[r2SCAN+U] LiUO3 (R3c): mean Bader effective charge QB of Li = 0.90 e, mean Bader effective charge QB of U = 2.87 e, mean Bader effective charge QB of O = -1.26 e
[r2SCAN] CFe2PY (Cmcm) (remark: metallic, and in good metals electrons carry most of the heat): ratio of bulk modulus to shear modulus = 1.44, longitudinal wave velocity = 6.55 km/s, transverse acoustic velocity = 3.93 km/s, average acoustic velocity = 4.35 km/s, θ_Debye = 546 K, κph,min = 1.4 W/(m·K)
[r2SCAN+rVV10] Bi4Ce3Pd3 (I-43d): magnetic moment per atom = 0.08 μ_B/atom
[r2SCAN+U] F8Sn2TlV (P-1): V spin moment magnitude (with SOC) = 1.54 Bohr magnetons, total spin mag. moment incl. SO coupling = 2.00 μB per formula unit
[r2SCAN + spin-orbit coupling] GeMn3Pd4 (I4/mmm): orbital magnetic moment of palladium with spins along c = 0.006 Bohr magnetons, local orbital moment on Pd for spin quantisation along the a axis = 0.006 Bohr magnetons
[r2SCAN+rVV10] BaSb3Zn3 (R-3): heat of formation = -0.39 eV per atom
[r2SCAN] La3MnIn3Ge2 (P-62m): Mn NQCC (absolute value) = 20.7 MHz, highest zero-field quadrupole resonance frequency of the Mn nuclei = 6.21 MHz, electric field gradient Vzz at In = -11.1 ×10²¹ V/m², electric field gradient asymmetry η at the indium nucleus = 0.07, In NQCC (absolute value) = 207 MHz, highest zero-field quadrupole resonance frequency of the In nuclei = 34.5 MHz
[HSE06] O4Pt2Rb3 (Cmcm): calculated bandgap = 1.13 eV
[r2SCAN] Ga5In2Zn4 (P-1): heat of formation = 0.07 eV per atom
[r2SCAN] EuAg2Zn3 (P6/mmm): density of states at the Fermi level = 0.55 per eV per atom
[r2SCAN+rVV10] Cl8K3LiMg2 (P-3m1): ab-plane hole mass = 1.9 mₑ
[r2SCAN+rVV10 shifted to the HSE06 gap] In2SnTe4 (P-42m): calculated absorption onset energy minus bandgap = 0.83 eV, direct-transition absorption onset at α = 10 × 10⁴ cm⁻¹ = 1.44 eV, direct absorption coefficient at 589 nm = 14 per μm, photovoltaic efficiency limit of a 0.5 μm film from direct optical transitions = 5.0 %